First-principles data

LiTaO3 (lithium tantalate) (P-1, no. 2) (300 K) was studied in r2SCAN meta-GGA, where its κph ∥ a equals 5.9 W m-1 K-1, its κL,b equals 3.4 W m-1 K-1 and its lattice thermal conductivity κl in the c direction equals 7.4 W m-1 K-1. When LiTaO3 (R3c) is measured, the thermal conductivity is 4.04 W/(m K) (single crystal, manufacturer's value). When LiTaO3 (trigonal, R3c) is measured, the thermal conductivity is 4.4 W/(m K).
BaZn(CO3)F2 (P6_3/m, no. 176) (300 K) was studied in r2SCAN meta-GGA, where its lattice component of thermal conductivity (κl) equals 1.9 W m-1 K-1, its κ_lat without phonon-isotope scattering equals 1.9 W m-1 K-1, its κ_lat (grain size 100 nm) equals 1.6 W m-1 K-1, its thermal diffusivity due to phonons equals 0.77 mm²/s, its constant-volume volumetric heat capacity ρc_v equals 2.44 MJ/(m³ K) and its mode-heat-capacity-weighted average anharmonic linewidth as a percentage of frequency equals 4.2.